DFT results

Q: What does r²SCAN with semicore states give for an In atom (bonded to 6 O at 2.11 to 2.40 Å) in amorphous InZnO_x (In/Zn = 1/3) (melt-quench model no. 2, without defects) (remark: such values missed their lab check, which had only other elements; a learned potential made the glass)?
A: The ¹¹⁵In C_Q is -211 MHz.

Q: What does LAK on r²SCAN geometries give for an In atom (bonded to 5 O; 3.00 Å from the defect) at an O vacancy (charge 0; the missing O was bonded to 4 In; nearest metals In at 1.8 Å, In at 2.0 Å, In at 2.6 Å, In at 3.0 Å and In at 3.7 Å) in In2O3 in the amorphous phase (remark: such values missed their lab check, which had only other elements; a learned potential made the glass; it may ionize in a larger cell)?
A: The ¹¹⁵In C_Q is 302 MHz.

Task: estimate the HSE06 on r²SCAN geometries result for an In atom (bonded to 5 O at 2.05 to 2.19 Å) in amorphous In-Ga-Zn-O (In:Ga:Zn = 1:1:2) (melt-quench model no. 3, without defects) (remark: such values missed their lab check, which had only other elements; a learned potential made the glass).
Answer: ¹¹⁵In C_Q 277 MHz

Q: What does r²SCAN give for an In atom (bonded to 6 O; 3.58 Å from the defect) at interstitial H (charge -1; as H on metal; nearest metals Zn at 1.5 Å, Ga at 2.1 Å, In at 2.6 Å, In at 3.2 Å and Ga at 3.5 Å) in amorphous In-Ga-Zn-O (In:Ga:Zn = 2:1:1) (remark: such values missed their lab check, which had only other elements; a learned potential made the glass; usually not the lowest form at this charge; the sign means little, as η is near 1)?
A: The ¹¹⁵In C_Q is 210 MHz and the quadrupolar asymmetry is 0.96.

Q: What does r²SCAN give for an In atom (bonded to 6 O; 2.90 Å from the defect) at interstitial H (charge +1; as a hydroxyl; nearest metals Ga at 2.3 Å, In at 2.8 Å, In at 2.9 Å, In at 3.2 Å and In at 3.3 Å) in low-density amorphous InGaZnO4 (5.53 g/cm³) (remark: such values missed their lab check, which had only other elements; a learned potential made the glass)?
A: The ¹¹⁵In C_Q is -95 MHz and the quadrupolar asymmetry is 0.69.

Q: What does LAK on r²SCAN geometries give for an In atom (bonded to 5 O; 3.94 Å from the defect) at an O vacancy holding one H (charge -1; as H on metal; the missing O was bonded to 3 In and 1 Zn; nearest metals Zn at 1.8 Å, In at 1.8 Å, In at 2.2 Å, Zn at 2.9 Å and In at 3.2 Å) in amorphous InZnO_x (In/Zn = 2/1) (remark: such values missed their lab check, which had only other elements; a learned potential made the glass; it may ionize in a larger cell; metals trap two of the electrons, and in HSE06 such forms are almost never as stable as charge +1)?
A: The ¹¹⁵In C_Q is 321 MHz.

Task: estimate the r²SCAN result for an In atom (bonded to 5 O; 3.51 Å from the defect) at interstitial H (charge -1; as H on metal; nearest metals Zn at 1.7 Å, Zn at 1.8 Å, In at 2.2 Å, Zn at 3.3 Å and Zn at 3.3 Å) in amorphous InZnO_x (In/Zn = 1/1) (remark: such values missed their lab check, which had only other elements; a learned potential made the glass; usually not the lowest form at this charge; includes a lasting rearrangement of the glass).
Answer: ¹¹⁵In C_Q 138 MHz and quadrupolar asymmetry 0.70

Q: What does HSE06 on r²SCAN geometries give for an In atom (bonded to 6 O; 3.10 Å from the defect) at an O vacancy holding one H (charge +1; as H on metal; the missing O was bonded to 1 In and 2 Ga; nearest metals Ga at 1.8 Å, Ga at 2.2 Å, In at 2.3 Å, In at 3.2 Å and Ga at 3.2 Å) in amorphous In-Ga oxide (In:Ga = 3:1) (remark: such values missed their lab check, which had only other elements; a learned potential made the glass)?
A: The ¹¹⁵In C_Q is -307 MHz.

Task: estimate the HSE06 on r²SCAN geometries result for an In atom (bonded to 5 O and 1 H; to 5 O without the defect; 2.23 Å from the defect) at an O vacancy holding two H (charge 0; as two H on metals; the missing O was bonded to 4 In; nearest metals In at 2.2 Å, In at 2.2 Å, In at 2.2 Å, In at 2.3 Å and In at 3.7 Å) in amorphous In-Ga-Zn-O (In:Ga:Zn = 4:1:1) (remark: such values missed their lab check, which had only other elements; a learned potential made the glass; includes a lasting rearrangement of the glass; the sign means little, as η is near 1).
Answer: ¹¹⁵In C_Q 219 MHz

Task: estimate the HSE06 on r²SCAN geometries result for an In atom (bonded to 5 O at 2.11 to 2.19 Å) in amorphous In-Ga-Zn-O (In:Ga:Zn = 4:2:3) (melt-quench model no. 5, without defects) (remark: such values missed their lab check, which had only other elements; a learned potential made the glass).
Answer: ¹¹⁵In C_Q 204 MHz

Q: What does r²SCAN give for an In atom (bonded to 4 O; to 5 O without the defect; 3.84 Å from the defect) at an O vacancy (charge +2; the missing O was bonded to 3 In; nearest metals In at 1.9 Å, In at 2.2 Å, In at 2.6 Å, In at 3.5 Å and In at 3.7 Å) in amorphous In-Ga-Zn-O (In:Ga:Zn = 10:1:1) (remark: such values missed their lab check, which had only other elements; a learned potential made the glass; the structure isn't a minimum in HSE06; includes a lasting rearrangement of the glass)?
A: The ¹¹⁵In C_Q is -296 MHz and the quadrupolar asymmetry is 0.38.

Task: estimate the r²SCAN with semicore states result for an In atom (bonded to 6 O at 2.05 to 2.59 Å) in amorphous InZnO_x (In/Zn = 5/1) (melt-quench model no. 1, without defects) (remark: such values missed their lab check, which had only other elements; a learned potential made the glass).
Answer: ¹¹⁵In C_Q 272 MHz